AuCu3Al2 (I41/amd) / GGA-PBEsol / elastic tensor component C33: 222.0 GPa / elastic tensor component C44: 84.53 GPa / Hill-averaged Poisson ratio: 0.323